formula	symmetry	system	method	remark	surface energy σ [J/m²]
NaSrAs	No. 216	(110)-oriented surface, 10.1 Å film	rVV10	doubtful: it includes the strain energy of another functional's geometry	0.62
Cs2PoI6	No. 225	(111)-oriented surface, 20.3 Å film	DFT (r2SCAN)	-	0.06